compound	space group	functional	result	experimental value
intermetallic SrAu4Cd2	I4/mmm	r2SCAN	a-axis resistivity at room temperature 12 micro-ohm cm; ρ (I ∥ c) at room temperature 18 micro-ohm cm	-
intermetallic BaMg6Ag4	P-6m2	r2SCAN	a-axis resistivity at room temperature 31 micro-ohm cm; ρ (I ∥ c) at room temperature 15 micro-ohm cm	-
niobium iron germanide NbFe6Ge6	P6/mmm	PBEsol	a-axis resistivity at room temperature 200 micro-ohm cm; ρ (I ∥ c) at room temperature 250 micro-ohm cm	-
BaCu2As2	I4/mmm	r2SCAN	a-axis resistivity at room temperature 41 micro-ohm cm; ρ (I ∥ c) at room temperature 90 micro-ohm cm	-
MnIrZn2	I4/mmm	PBEsol	a-axis resistivity at room temperature 12 micro-ohm cm; ρ (I ∥ c) at room temperature 6.9 micro-ohm cm	-
intermetallic Pt2RhSn	P4/mmm	r2SCAN	a-axis resistivity at room temperature 49 micro-ohm cm; ρ (I ∥ c) at room temperature 38 micro-ohm cm	-
magnesium niobium sulfide MgNb3S6	P6_322	r2SCAN	a-axis resistivity at room temperature 63 micro-ohm cm; ρ (I ∥ c) at room temperature 170 micro-ohm cm	-
intermetallic ZrPd2Pt5	I4/mmm	PBEsol+SOC	a-axis resistivity at room temperature 28 micro-ohm cm; ρ (I ∥ c) at room temperature 110 micro-ohm cm	-
epsilon-HfH2	I4/mmm	PBEsol+SOC	a-axis resistivity at room temperature 15 micro-ohm cm; ρ (I ∥ c) at room temperature 14 micro-ohm cm	-
barium iridium phosphide BaIr2P2	I4/mmm	PBEsol+SOC	a-axis resistivity at room temperature 40 micro-ohm cm; ρ (I ∥ c) at room temperature 43 micro-ohm cm	-
hexagonal ScRuSi	-	r2SCAN	a-axis resistivity at room temperature 410 micro-ohm cm; ρ (I ∥ c) at room temperature 34 micro-ohm cm	-
intermetallic BaPd	Cmcm	r2SCAN	a-axis resistivity at room temperature 52 micro-ohm cm; 300 K resistivity in the b direction 46 micro-ohm cm; ρ (I ∥ c) at room temperature 24 micro-ohm cm	-
intermetallic Sr3Al2Sn2	Immm	PBEsol+SOC	a-axis resistivity at room temperature 36 micro-ohm cm; 300 K resistivity in the b direction 54 micro-ohm cm; ρ (I ∥ c) at room temperature 310 micro-ohm cm	-
ZrGe2	Cmcm	r2SCAN	a-axis resistivity at room temperature 20 micro-ohm cm; 300 K resistivity in the b direction 76 micro-ohm cm; ρ (I ∥ c) at room temperature 20 micro-ohm cm	resistivity = 126 μΩ cm (orthorhombic), resistivity = 126 μΩ cm (298 K)
titanium diantimonide	I4/mcm	r2SCAN	a-axis resistivity at room temperature 56 micro-ohm cm; ρ (I ∥ c) at room temperature 43 micro-ohm cm	-
D022 titanium trialuminide	-	r2SCAN	a-axis resistivity at room temperature 9.3 micro-ohm cm; ρ (I ∥ c) at room temperature 10 micro-ohm cm	TiAl3 (I4/mmm): resistivity = 20 μΩ cm (film, approximate value)
palladium tin silicide Pd5SnSi	P4/mmm	PBEsol+SOC	a-axis resistivity at room temperature 14 micro-ohm cm; ρ (I ∥ c) at room temperature 10 micro-ohm cm	-
hafnium cobalt silicide HfCo2Si2	I4/mmm	PBEsol+SOC	a-axis resistivity at room temperature 19 micro-ohm cm; ρ (I ∥ c) at room temperature 7.9 micro-ohm cm	-
intermetallic Ag3Sn	Imm2	r2SCAN	a-axis resistivity at room temperature 9.2 micro-ohm cm; 300 K resistivity in the b direction 9.9 micro-ohm cm; ρ (I ∥ c) at room temperature 9.0 micro-ohm cm	Ag3Sn (Cu3Ti type (oP8), Pmmn): resistivity = 12.5 μΩ cm
nickel indium sulfide Ni3In2S2	R-3m	r2SCAN	a-axis resistivity at room temperature 21 micro-ohm cm; ρ (I ∥ c) at room temperature 47 micro-ohm cm	-
Zr5CN4	R-3m	r2SCAN	a-axis resistivity at room temperature 17 micro-ohm cm; ρ (I ∥ c) at room temperature 19 micro-ohm cm	-
RuSi	Immm	r2SCAN	a-axis resistivity at room temperature 12 micro-ohm cm; 300 K resistivity in the b direction 19 micro-ohm cm; ρ (I ∥ c) at room temperature 71 micro-ohm cm	-
IrB	Cmcm	PBEsol+SOC	a-axis resistivity at room temperature 10 micro-ohm cm; 300 K resistivity in the b direction 16 micro-ohm cm; ρ (I ∥ c) at room temperature 13 micro-ohm cm	-
MgAgAu2	I4/mmm	PBEsol+SOC	a-axis resistivity at room temperature 4.7 micro-ohm cm; ρ (I ∥ c) at room temperature 4.5 micro-ohm cm	-